Simulation summary

(2×1)-reconstructed Si$_{0.5}$Ge$_{0.5}$(100) with every dimer atom capped by one H, versus a-SiO$_2$ bearing 4.1 OH nm⁻², initial uptake of B2H6 with no inhibitor, precursor gas at 10 Pa; transition-state theory on ωB97M-V//r2SCAN+rVV10 (no better than guessing on published processes) (remark: r2SCAN+rVV10 missed its lab check on sticking probabilities; first steps on ideal surfaces, not a film's selectivity; one patch of a glass that a learned potential made; the slab has a lower form; this approach missed its lab check on selectivity; uptake on H-terminated SiGe may be too low); log10 of the uptake rate on H-terminated SiGe over that on SiO2 (400 °C): -3.3; log10 of the uptake rate on H-terminated SiGe over that on SiO2 (500 °C): -2.7; log10 of the uptake rate on H-terminated SiGe over that on SiO2 (600 °C): -2.2